r²SCAN+rVV10 predicts that trigonal ordered CdTe0.2Se0.8 (space group P3m1) has a shear modulus of 13.7 GPa, a Young's modulus of 37.8 GPa, a Poisson ratio of 0.38, a density of 5.64 g/cm³, a hydrostatic bulk modulus of 51.0 GPa and a universal anisotropy index of 0.25.
DFT (r2SCAN) gives monoclinic NiRhB (space group C2/m) a shear modulus of 70.9 GPa, a Young's modulus of 195 GPa, a Poisson ratio of 0.37, a density of 9.59 g/cm³, a hydrostatic bulk modulus of 254 GPa and a universal anisotropy index of 2.2.